## Ru₃PtNi₃Ge₄ [P3m1], neutral point defect V_Ni (site 3 of 3), vs. pure elements, 33 atoms/cell
PBEsol results
formation energy: 0.46 eV

## Sc₄SnSbTe₂ [P2/m], point defect Br_Te (site 1 of 2), dopant: Br, 25%
HLE17 results
density of states within about 0.4 eV of the Fermi level: 0.631 states/eV per atom

## (311) Mn₃Ge surface [Pm3̄m], 6.5 Å thick film
PBEsol results
remark: doubtful
density of states within about 0.2 eV of the Fermi level: 0.862 states/eV per atom
spin polarisation near the Fermi level: 3.67 %
largest spin moment on one atom: 3.087 μB

## Ge₂Te₃ [P3̄1m], two-dimensional structure, 1 monolayer
r2SCAN+rVV10 results
work function: 5.13 eV